thermal ALD of MoSi2 on Si-terminated hexagonal MoSi2(10-11) from Mo((CH3)3CN)2(N(CH3)2)2, then SiH3N(CH3)2 (doses: 10 Pa for 2 s then 100 Pa for 10 s, with 5 s purges) was studied in a mean-field microkinetic model on optB88-vdW//rev-vdW-DF2 (worse than guessing on published processes) (remark: this model missed its lab check; growth from the precursor alone may be false; the model has no sink for the precursor's carbon, so any that stays limits growth; saturation is unsure, as dense layers rebuild the surface; no growth of MoSi2, with solid Si3N4 favoured; that may be false, as this functional puts deposition too far uphill), where its net growth per cycle (GPC) of Mo at 100 °C equals 0.00 atoms/nm² and its net growth per cycle (GPC) of Si at 100 °C equals 0.00 atoms/nm². thermal atomic layer deposition of Mo$_5$Si$_3$ from MoCl$_4$ followed by SiH$_2$I$_2$ on the Si-terminated Mo$_5$Si$_3$(110) surface (doses: 10 Pa for 2 s then 100 Pa for 10 s, with 5 s purges) was studied in a mean-field microkinetic model on RPBE//rev-vdW-DF2 (worse than guessing on published processes) (remark: this model missed its lab check; some by-products' volatility is assumed; self-limited growth, off the film's composition), where its net growth per cycle (GPC) of Mo at 300 °C equals 0.60 atoms/nm² and its net growth per cycle (GPC) of Si at 300 °C equals 1.2 atoms/nm².